We ran RPBE on a single Ru adatom on Co(0001) with Zr in a quarter of its top layer (remark: the added element's arrangement is assumed) and found that its exchange-reaction energy with a surface atom is -0.248 eV. When a single Ru adatom on a coherently strained Pd bilayer on a substrate of Mo(110) is calculated with r2SCAN+rVV10 (remark: the adatom is metastable, as it's lower once it enters or rearranges the surface; the adatom is partly embedded, or the surface buckles under it; probably depends on the cell's size; the added element's arrangement is assumed), the exchange-reaction energy with a surface atom is -0.210 eV. When a single Ru adatom on Cu(111) with Ir in a quarter of its top layer is calculated with r2SCAN+rVV10 (remark: the added element's arrangement is assumed), the exchange-reaction energy with a surface atom is -1.067 eV.